## monoclinic zirconium oxide, Cl–H defect pair (Cl_O–H_i), charge 0, on the O site with 3 Zr at 2.05 to 2.16 Å, atom: O with 4 Zr at 2.05 to 2.29 Å, 4.2 Å from the defect
PBEsol ΔSCF on r2SCAN geometries results
remark: such values missed their lab check
O 1s core-level shift relative to the same site in the perfect crystal: 0.29 eV
ΔEB(O 1s) relative to the perfect-crystal O site average: 0.51 eV